Calculated properties

formula, case, method, remark, result
bare NiO(100), "etch step *OH + *OH → *O + H2O(g) (H2O forming from OH and a neighbouring OH; once the site has reacted with 2 HCl), 1.38 nm² cell", r2SCAN+rVV10, no Hubbard U; the initial surface may have a lower form, zero-point-energy contribution to the activation barrier -0.01 eV; zero-point contribution to ΔE_rxn to the separated products -0.08 eV
α-cristobalite SiO2(101) with 4.9 × 10¹⁴ NH2 groups per cm², "reaction N-H* + HfCl4 → N-HfCl3* + HCl (first ligand exchange), A = 1.63 nm² per surface cell", r2SCAN+rVV10, "the surface is metastable, as it has a lower form", "change in activation energy on including ZPE, with the adsorbed state as the initial state -0.16 eV; zero-point energy correction to the transition-state energy relative to the separated reactants -0.09 eV; zero-point vibrational energy (ZPVE) correction to the adsorption energy of the reactant before it reacts 0.06 eV; zero-point correction to ΔE_rxn, from the separated reactants to the separated products -0.11 eV"
pristine monoclinic HfO2(001), "etch step Br2(g) → Br (on 1 Hf and 1 O) + Br (on 2 Hf) (Br2 breaking its Br-Br bond), surface area of 1.06 nm² per cell", r2SCAN+rVV10, "the saddle covers only a later part of the step; the surface is metastable, as it has a lower form", "ZPE(TS) − ZPE(adsorbed state) -0.02 eV; zero-point energy correction to the transition-state energy, relative to the separated reactants 0.01 eV"
Cl-terminated Ge(001)-(2×1), "reaction SiCl2(g) + Cl* → SiCl3* (insertion in a surface bond) at a surface Ge atom, A = 2.56 nm² per surface cell", r2SCAN+rVV10, -, "change in activation energy on including ZPE, with the adsorbed state as the initial state 0.00 eV; zero-point energy correction to the transition-state energy relative to the separated reactants 0.02 eV; zero-point vibrational energy (ZPVE) correction to the adsorption energy of the reactant before it reacts 0.01 eV; change in the product's energy relative to the separated reactants on including ZPE 0.07 eV"
hydrogen-terminated silicon (111) with one Si-H bond per top-layer atom, "etch step (*Si)GeHCl2 + H2O(g) → *SiH + GeHCl2(OH)(g) (H2O breaking the last Ge-Si back bond), simulation cell of 1.15 nm²", r2SCAN+rVV10, -, "ΔE_ZPE, adsorbed reactant to TS -0.06 eV; ZPE correction to the transition-state energy relative to the separated reactants -0.02 eV; zero-point vibrational energy (ZPVE) correction to the pre-reaction adsorption energy 0.04 eV; change in zero-point energy from isolated reactants to isolated products -0.01 eV"
LiF(100), "ligand transfer F* + HCl → Cl* + HF, which hands Cl to a top Li atom (originally bonded to 5 F), 1.18 nm² cell", r2SCAN+rVV10, -, "ZPE(TS) − ZPE(adsorbed state) 0.03 eV; zero-point energy correction to the transition-state energy, relative to the separated reactants 0.08 eV; ΔZPE_ads (before reaction) 0.05 eV; change in zero-point energy from the separated reactants to the separated products 0.05 eV"
β-Si3N4(0001) with 6.0 × 10¹⁴ NH2/cm² and 6.0 × 10¹⁴ NH/cm², "etch step (*N)2(*NH)Si(OH) + HF(g) → (*N)2(*NH)SiF + H2O(g) (HF replacing OH), simulation cell of 1.50 nm²", r2SCAN+rVV10, -, "ΔE_ZPE, adsorbed reactant to TS 0.02 eV; ZPE correction to the transition-state energy relative to the separated reactants 0.10 eV; zero-point vibrational energy (ZPVE) correction to the pre-reaction adsorption energy 0.07 eV; change in zero-point energy from isolated reactants to isolated products 0.00 eV"
hydroxylated hexagonal La2O3(0001) (10.0 OH nm⁻²), "reaction O-H* + SiMe3(NMe2) → O-SiMe3* + HNMe2 (first ligand exchange), A = 1.20 nm² per surface cell", r2SCAN+rVV10, -, "change in activation energy on including ZPE, with the adsorbed state as the initial state -0.01 eV; zero-point energy correction to the transition-state energy relative to the separated reactants -0.01 eV; zero-point vibrational energy (ZPVE) correction to the adsorption energy of the reactant before it reacts 0.00 eV; zero-point correction to ΔE_rxn, from the separated reactants to the separated products 0.08 eV"